In2Ge3N4 [P-3m1]
functional: DFT-r2SCAN
volumetric mass density: 6.08 g/cm^3
energy relative to competing phases: 565 meV per atom
cohesion energy: 3.52 eV/atom

Ag2HfSiO5 [#63]
functional: DFT-r2SCAN
volumetric mass density: 7.21 g/cm^3
energy relative to competing phases: 75 meV per atom
cohesion energy: 5.72 eV/atom

MgGa2GeO6 [#74]
functional: DFT-r2SCAN
volumetric mass density: 5.37 g/cm^3
energy relative to competing phases: 63 meV per atom
cohesion energy: 4.99 eV/atom

AlGe5 [Pmm2]
functional: DFT-r2SCAN
volumetric mass density: 4.94 g/cm^3
energy relative to competing phases: 19 meV per atom
cohesion energy: 3.81 eV/atom
density of states at the Fermi energy: 0.08 per eV per atom

Ni4Co3V9B18N18Cl32 [Cm]
functional: r2SCAN+rVV10
volumetric mass density: 2.96 g/cm^3
energy relative to competing phases: 23 meV per atom
cohesion energy: 5.24 eV/atom

Ti4MoNi3 [#123]
functional: DFT-r2SCAN
volumetric mass density: 6.88 g/cm^3
cohesion energy: 5.08 eV/atom
density of states at the Fermi energy: 0.898 per eV per atom

NiW2O6 [#58]
functional: r2SCAN+U
volumetric mass density: 8.69 g/cm^3
energy relative to competing phases: 11 meV per atom

VNi6Al [P4/mmm]
functional: DFT-r2SCAN
volumetric mass density: 8.21 g/cm^3
energy relative to competing phases: -10 meV per atom
cohesion energy: 4.87 eV/atom
density of states at the Fermi energy: 0.15 per eV per atom

NiCoIr2O6 [I41/amd]
functional: r2SCAN+U
volumetric mass density: 8.55 g/cm^3
energy relative to competing phases: 175 meV per atom
density of states at the Fermi energy: 0.22 per eV per atom

ZnMnCrTe3 [#107]
functional: r2SCAN+rVV10
volumetric mass density: 6.53 g/cm^3
energy relative to competing phases: 136 meV per atom
cohesion energy: 3.10 eV/atom
density of states at the Fermi energy: 0.22 per eV per atom

Ca3RuInP4 [#36]
functional: DFT-r2SCAN
volumetric mass density: 3.91 g/cm^3
energy relative to competing phases: 28 meV per atom
cohesion energy: 4.22 eV/atom
density of states at the Fermi energy: 0.10 per eV per atom

Ta(CN2)N [#12]
functional: r2SCAN+rVV10
volumetric mass density: 5.88 g/cm^3
energy relative to competing phases: 130 meV per atom
cohesion energy: 6.67 eV/atom

AlTiN [#160]
functional: DFT-r2SCAN
volumetric mass density: 3.93 g/cm^3
energy relative to competing phases: 151 meV per atom
cohesion energy: 5.61 eV/atom
density of states at the Fermi energy: 0.47 per eV per atom

SnSF2 [P-1]
functional: r2SCAN+rVV10
volumetric mass density: 3.99 g/cm^3
energy relative to competing phases: 28 meV per atom
cohesion energy: 3.95 eV/atom

Be3CrN4 [#31]
functional: DFT-r2SCAN
volumetric mass density: 3.42 g/cm^3
energy relative to competing phases: 133 meV per atom
cohesion energy: 5.10 eV/atom

MgTaO [#11]
functional: DFT-r2SCAN
volumetric mass density: 9.90 g/cm^3
energy relative to competing phases: 83 meV per atom
cohesion energy: 6.07 eV/atom
density of states at the Fermi energy: 0.44 per eV per atom

Ag2CoGe2Te5 [#4]
functional: r2SCAN+rVV10
volumetric mass density: 6.91 g/cm^3
energy relative to competing phases: 124 meV per atom
cohesion energy: 3.18 eV/atom
density of states at the Fermi energy: 0.14 per eV per atom

ScAgC [#11]
functional: DFT-r2SCAN
volumetric mass density: 6.25 g/cm^3
energy relative to competing phases: 35 meV per atom
cohesion energy: 5.20 eV/atom
density of states at the Fermi energy: 0.31 per eV per atom

BiMnF6 [P-1]
functional: r2SCAN+U+rVV10
volumetric mass density: 5.52 g/cm^3
energy relative to competing phases: 60 meV per atom

Ti3B5C [#189]
functional: DFT-r2SCAN
volumetric mass density: 4.65 g/cm^3
energy relative to competing phases: 105 meV per atom
cohesion energy: 6.78 eV/atom
density of states at the Fermi energy: 0.25 per eV per atom

HfIrSiTe6 [#149]
functional: r2SCAN+rVV10
volumetric mass density: 7.58 g/cm^3
energy relative to competing phases: 181 meV per atom
cohesion energy: 4.13 eV/atom
density of states at the Fermi energy: 0.52 per eV per atom

Ru2VO6 [#4]
functional: r2SCAN+U
volumetric mass density: 6.26 g/cm^3
energy relative to competing phases: 13 meV per atom

R8 Ge [R-3]
functional: DFT-r2SCAN
volumetric mass density: 5.78 g/cm^3
energy relative to competing phases: 177 meV per atom
cohesion energy: 3.70 eV/atom
density of states at the Fermi energy: 0.07 per eV per atom
experimental value: Ge (diamond, Fd-3m): cohesive energy = 3.9 eV per atom; Ge (fcc, Fd-3m): density = 5.32 g/cm³ (293 K)

ZnNiSb2O5 [#2]
functional: r2SCAN+U+rVV10
volumetric mass density: 5.36 g/cm^3
energy relative to competing phases: 161 meV per atom

Ag2MgGeTe4 [#121]
functional: r2SCAN+rVV10
volumetric mass density: 5.43 g/cm^3
energy relative to competing phases: 37 meV per atom
cohesion energy: 3.06 eV/atom

Rh2Si3Bi [#10]
functional: DFT-r2SCAN
volumetric mass density: 7.68 g/cm^3
energy relative to competing phases: 86 meV per atom
cohesion energy: 5.02 eV/atom
density of states at the Fermi energy: 0.20 per eV per atom

Mn3PdSi [P212121]
functional: DFT-r2SCAN
volumetric mass density: 6.97 g/cm^3
energy relative to competing phases: 106 meV per atom
cohesion energy: 4.01 eV/atom
density of states at the Fermi energy: 0.42 per eV per atom

ZrTaV2Se6 [#165]
functional: r2SCAN+rVV10
volumetric mass density: 6.77 g/cm^3
energy relative to competing phases: 43 meV per atom
cohesion energy: 5.20 eV/atom
density of states at the Fermi energy: 0.44 per eV per atom

Mg3FeInN4 [Cc]
functional: DFT-r2SCAN
volumetric mass density: 4.26 g/cm^3
energy relative to competing phases: 41 meV per atom
cohesion energy: 4.02 eV/atom

MnGeO3 [#161]
functional: DFT-r2SCAN
volumetric mass density: 5.92 g/cm^3
energy relative to competing phases: 89 meV per atom
cohesion energy: 4.93 eV/atom
experimental value: MnGeO3 (orthopyroxene, Pbca): density = 4.777 g/cm³ (calculated from lattice constants, X-ray diffraction)

SnCF8 [#8]
functional: r2SCAN+rVV10
volumetric mass density: 3.61 g/cm^3
energy relative to competing phases: 13 meV per atom
cohesion energy: 4.17 eV/atom

MnAl3Ge [#25], no spin
functional: DFT-r2SCAN
volumetric mass density: 4.53 g/cm^3
cohesion energy: 3.55 eV/atom
density of states at the Fermi energy: 0.934 per eV per atom